crystal  space group  system  method  result  measured
beta-Sb2Te3  C2/m  -  PBE+D3(BJ)  unit-cell parameter a 15.16 Å; lattice constant b 4.241 Å; unit-cell edge length c 9.626 Å; density 6.745 g/cm3; mean nearest-neighbour (NN) spacing 2.895 Å; conventional unit-cell parameter β 94.60 degrees  Sb2Te3 (tetradymite, R-3m): density = 6.44 g/cm³
Cl4 I1 K5  R-3m  at 1 GPa  DFT (PBEsol)  static ε_r 4.9  -